First-principles data

## V11MnN6H2 [P1]
PBEsol results
average volume per atom: 9.2 Å³ per atom

## cesium strontium iodide [Pnma], (0 1 0) surface
r2SCAN results
γ_surf: 0.16 J m-2

## HfO2 [P21/m], no spin
r2SCAN results
E_form: -3.77 eV per atom
experiment: HfO2 (phase not stated): formation enthalpy -1120 kJ/mol, or -3.87 eV/atom (298 K)

## AlGa2Fe [P42/mnm]
r2SCAN results
average volume per atom: 15.4 Å³ per atom